* intralayer Ni interstitial in free-standing monolayer 2H-MoS2: r2SCAN+rVV10 (remark: the same atoms are lower as another defect; not checked against measurements) formation energy of the neutral defect relative to bulk fcc Ni 6.53 eV
* an adatom of F on free-standing monolayer h-BN: rev-vdW-DF2 (remark: not checked against measurements) formation energy of the neutral defect relative to gas-phase F2 -0.85 eV
* W on Se's site beside a vacancy of Se in the same plane in free-standing monolayer 2H-WSe2: r2SCAN+rVV10 (remark: not checked against measurements) formation energy when neutral (from bcc W and solid Se) 8.43 eV, E_f (q = 0, W-rich) 6.81 eV, E_f (q = 0, Se-rich) 10.05 eV
* OH_Se defect in free-standing single-layer 2H-MoSe2: r2SCAN+rVV10 (remark: not checked against measurements) formation energy when neutral (from O2 gas, H2 gas and solid Se) -0.62 eV
* Ga_W in free-standing monolayer 2H-WS2: HSE06 hybrid DFT (remark: a lower bound, as the guest's own compounds aren't counted; not checked against measurements) zero-charge defect formation energy, tungsten-rich growth conditions, solid Ga as reference phase 4.94 eV, zero-charge defect formation energy, sulfur-rich growth conditions, solid Ga as reference phase 2.19 eV
* substitutional Bi on the Sn site in freestanding 1T-SnSe2 monolayer: rev-vdW-DF2 (remark: not checked against measurements) neutral defect formation energy (solid bismuth and α-tin references) 0.88 eV
* interstitial vanadium inside the layer in free-standing monolayer 2H-MoTe2: HSE06 hybrid DFT (remark: a hybrid suits the metal reservoir poorly; not checked against measurements) E_f(q = 0), μ_V = μ(bcc V) 0.40 eV
* Ti adatom on free-standing monolayer phosphorene: rev-vdW-DF2 (remark: the same atoms are lower as another defect; not checked against measurements) E_f (q = 0) vs. hcp Ti 1.67 eV